compound; symmetry; theory; maximum altermagnetic spin splitting [eV]; mean altermagnetic band splitting [eV]; altermagnetic (AM) stabilisation energy ΔE = min(E_non-AM) − min(E_AM) [meV per magnetic atom]
CuSiO3; Pnma; r2SCAN+U; 0.18; 0.024; 1.6
CuFeTaO4F2; Pna21; r2SCAN+U; 0.11; 0.016; 4.5
AgFeF5; C2/c; r2SCAN+U; 0.09; 0.016; 11.3
KCuCl3; Cmcm; r2SCAN+U; 0.07; 0.011; 2.0
GaMo2O6; Pc; r2SCAN+U; 0.07; 0.010; 3.2
FeInTeO6; P-421m; DFT (r2SCAN); 0.54; 0.105; 0.0
CuFeVO5; C2/c; DFT (r2SCAN); 0.39; 0.078; 18.4
InCmO3; R3c; DFT (r2SCAN); 0.15; 0.013; 1.8
Li3YMn2Zr2N6; Cm; DFT (r2SCAN); 0.35; 0.092; 15.1
Co2GeO4; I-42d; DFT (r2SCAN); 0.07; 0.017; 2.1
Ni6FeO7; C2; r2SCAN+U; 1.31; 0.457; 1.5
MnGeO4; I41md; DFT (r2SCAN); 0.38; 0.080; 0.0
6H-BaTcO3; -; DFT (r2SCAN); 0.14; 0.017; 51.4
LiV8O12; Cc; r2SCAN+U; 0.13; 0.023; 2.1
Cu2As2O7; Fdd2; r2SCAN+U; 0.12; 0.018; 0.0
LiNi5CoO8; Immm; r2SCAN+U; 0.19; 0.034; 30.6
rutile FeF2; P42/mnm; r2SCAN+U; 0.06; 0.014; 8.9
ZnMnF4; I41md; r2SCAN+U; 0.23; 0.064; 1.7
InOsO4; P-421m; DFT (r2SCAN); 0.34; 0.065; 5.0
Sr2N3H; I41md; DFT (r2SCAN); 0.43; 0.072; 45.9
LiNi2O(PO4); I41md; r2SCAN+U; 0.49; 0.093; 2.1
β-MnO2; P42/mnm; r2SCAN+U; 0.62; 0.090; 0.1
MoBr2F2; Cmce; r2SCAN+U+rVV10; 0.28; 0.102; 0.4
CuGeO3; Pnma; r2SCAN+U+rVV10; 0.16; 0.021; 1.5